Computed values

Crystal	Symmetry	Case	Theory	Surface energy [J/m2]
CdZnS$_2$	Pna2$_1$, no. 33	(100) slab	r2SCAN	0.45
Ca$_3$N$_2$	R-3c, no. 167	(10-14) slab	r2SCAN	1.07
FeCo$_2$Ga$_4$	P4/mmm, no. 123	(101) slab	r2SCAN	1.54
ScCrO$_2$	P2/c, no. 13	(11-3) slab	r2SCAN	1.11